In2Ga3As3Bi2 in R3m, rhombohedral was studied in PET-OMat-S (machine-learned potential), where its C44 equals 19.23 GPa, its polycrystalline Poisson's ratio ν (Hill average) equals 0.297, its isotropic aggregate V_P equals 3.356 km s⁻¹, its S-wave velocity of the polycrystalline material equals 1.803 km s⁻¹ and its θ_D from elastic constants equals 192.9 K. Within PET-OMAD-S+D3(BJ) (machine-learned potential), MgAgCl3 in R-3 is found to have a C44 of 6.18 GPa, a polycrystalline Poisson's ratio ν (Hill average) of 0.398, an isotropic aggregate V_P of 4.062 km s⁻¹, a S-wave velocity of the polycrystalline material of 1.670 km s⁻¹ and a θ_D from elastic constants of 204.8 K.